Simulation summary

gaseous Fe(CO)(NO)2, name: carbonyldinitrosyliron | G0W0@ωB97X-D3(BJ)//ωB97X-D3(BJ) (remark: not checked against measurements; spin-contaminated) | binding energy of occupied level 19, counted from the highest, with levels of like energy grouped: 17.7 eV | binding energy of occupied level 20, counted from the highest, with levels of like energy grouped: 20.0 eV | binding energy of occupied level 21, counted from the highest, with levels of like energy grouped: 20.6 eV | binding energy of occupied level 22, counted from the highest, with levels of like energy grouped: 21.2 eV | binding energy of occupied level 23, counted from the highest, with levels of like energy grouped: 22.3 eV | binding energy of occupied level 24, counted from the highest, with levels of like energy grouped: 22.9 eV
gaseous Hf(MeCp)(NMe2)3, name: tris(dimethylamido)(methylcyclopentadienyl)hafnium | G0W0@ωB97X-D3(BJ)//ωB97X-D3(BJ) (remark: not checked against measurements) | binding energy of occupied level 19, counted from the highest, with levels of like energy grouped: 19.4 eV | binding energy of occupied level 20, counted from the highest, with levels of like energy grouped: 21.3 eV | binding energy of occupied level 21, counted from the highest, with levels of like energy grouped: 22.4 eV | binding energy of occupied level 22, counted from the highest, with levels of like energy grouped: 23.8 eV | binding energy of occupied level 23, counted from the highest, with levels of like energy grouped: 26.6 eV | binding energy of occupied level 24, counted from the highest, with levels of like energy grouped: 26.9 eV
gaseous Fe(dmbd)(CO)2, name: dicarbonyl(2,3-dimethylbutadiene)iron | G0W0@ωB97X-D3(BJ)//ωB97X-D3(BJ) (remark: not checked against measurements; a ground state's spin is unsure) | binding energy of occupied level 19, counted from the highest, with levels of like energy grouped: 14.5 eV | binding energy of occupied level 20, counted from the highest, with levels of like energy grouped: 14.7 eV | binding energy of occupied level 21, counted from the highest, with levels of like energy grouped: 14.7 eV | binding energy of occupied level 22, counted from the highest, with levels of like energy grouped: 14.8 eV | binding energy of occupied level 23, counted from the highest, with levels of like energy grouped: 15.4 eV | binding energy of occupied level 24, counted from the highest, with levels of like energy grouped: 15.7 eV
gaseous Pt(acac)2, name: bis(acetylacetonato)platinum | G0W0@ωB97X-D3(BJ)//ωB97X-D3(BJ) (remark: not checked against measurements) | binding energy of occupied level 19, counted from the highest, with levels of like energy grouped: 15.0 eV | binding energy of occupied level 20, counted from the highest, with levels of like energy grouped: 15.2 eV | binding energy of occupied level 21, counted from the highest, with levels of like energy grouped: 16.2 eV | binding energy of occupied level 22, counted from the highest, with levels of like energy grouped: 16.6 eV | binding energy of occupied level 23, counted from the highest, with levels of like energy grouped: 17.0 eV | binding energy of occupied level 24, counted from the highest, with levels of like energy grouped: 17.2 eV